Simulation summary

[r²SCAN+D4] Sb2S2Te [R-3m], sheet, 1 layer: E_f = -0.13 eV/atom
[PET-OMAD-S (machine-learned potential)] Nb2TaSi2 [P4/mbm] (remark: without LO-TO splitting): top zone-centre optical mode = 454 cm-1
[DFT-HSE06] InAl3P3As [Cm]: lattice parameter along the a axis = 13.21 Å, length of lattice vector b = 3.978 Å, c lattice constant = 6.892 Å, ρ = 3.386 g/cm^3, average nearest-neighbor distance = 2.395 Å, β (conventional cell) = 100.0 °
[DFT-r2SCAN] IrLaSbO6 [P312], neutral fluorine at an interstitial site (F_i), 27 atoms per supercell: largest displacement of a host atom = 0.752 Å
[HSE06+D3(BJ)] GaPSe4 [P-42c]: calculated maximum bandgap in the neighbourhood of the Fermi energy = 2.207 eV, calculated E_LUMO − E_HOMO = 2.207 eV
[DFT-PBEsol] epsilon-Ag3Sn [Pmmn], (100) surface, 9.6 Å film (remark: doubtful): workfunction = 4.55 eV
[DFT-HSE06] ullmannite-type IrSbS(001) surface, 6.0 Å thick: average nearest-neighbor distance = 2.371 Å, film thickness t from the outermost nuclear positions = 4.556 Å, separation of the closest pair of atoms = 2.277 Å
[r²SCAN+rVV10] ZnIrY [Cmcm], palladium substitutional on iridium (PdIr), on 1 of 12 sublattice sites: substitutional energy = -0.28 eV
[DFT-PBEsol] Bi3InNi2 [P4_2/mcm]: bulk elastic modulus = 83 GPa
[DFT-r2SCAN] AlPt6Sc [P4/mmm], silver substitutional on platinum (AgPt) (next to 4 Al and 8 Pt), on 1 of 24 sublattice sites: lattice parameter along the a axis = 3.955 Å, c lattice constant = 7.822 Å, mean dopant–neighbour distance over the 12 closest atoms = 2.783 Å, relative change in volume per atom = 0.412 %
[vdW-DF-cx] RhFe2Zr3(101) surface [P4/mmm], 12.0 Å thick: magnetic moment per atom = 0.32 Bohr magnetons per atom
[DFT-r2SCAN] Au3TiMg2(101) surface [P4/mmm], 9.1 Å thick (remark: doubtful): near-E_F spin polarization = 27.29 %